DFT results

Task: estimate the transition-state theory on optB88-vdW//r²SCAN+rVV10 result for the reaction MoO2(acac)2 → C10H13MoO6* + H* (by C-H scission, with the H going to the surface's N; MoO2(acac)2 = bis(acetylacetonato)dioxomolybdenum) on bare TiN(100) (1.78 nm² cell, gas at 10 Pa) (remark: r2SCAN+rVV10 missed its lab check on sticking probabilities; crowded by its periodic images; the adsorbed molecule has a nearly broken bond; the product can fall back, so it assumes a further step that takes 1 s; with estimated vibrations).
Answer: log10 of the net rate per site in s⁻¹, ignoring competing reactions (150 °C) -9.2, log10 of the net rate per site in s⁻¹, ignoring competing reactions (250 °C) -7.3, log10 of the net rate per site in s⁻¹, ignoring competing reactions (350 °C) -6.1 and log10 of the net rate per site in s⁻¹, ignoring competing reactions (450 °C) -5.1

Q: What does HSE06-D3(BJ)//r²SCAN+rVV10 give for the reaction O-H* + MoCl5 → O-MoCl4* + HCl at a full inhibitor layer of (dimethylamino)trimethylsilane (bound by SiMe3(NMe2) + H* → SiC3H9* + C2H7N; 3.1 per nm²), less one molecule per cell, on OH-covered m-HfO<sub>2</sub>(-111) (terminal hydroxyls: 2.3 nm⁻², bridging hydroxyls: 2.3 nm⁻²) (A = 1.31 nm² per cell) (remark: not checked against measurements; from a constrained structure, not a true saddle; the reference layer relaxed to a lower form)?
A: The transition-state energy (relative to the separated reactants) is -1.12 eV, the activation barrier (from the adsorbed state) is 0.54 eV and the shift of the transition-state energy by the inhibitor (inhibited less uninhibited surface, each at its best site) is 1.10 eV.